First-principles data

compound & space group & system & functional & electron affinity [eV] \\
\hline
AlGa3P3Sb(11-20) surface & R3m, rhombohedral & 9.9 Å thick & PBEsol+D3(BJ) & 4.27 \\
Cd3MgSeTe3(11-20) surface & P3m1, trigonal & 6.8 Å thick & DFT (LDA) & 3.79 \\
Cl4NaOTa & - & ultrathin sheet & SCAN & 4.97 \\
BaCaPb(101) surface & P4/nmm, tetragonal & 4.4 Å thick & WC & 2.28 \\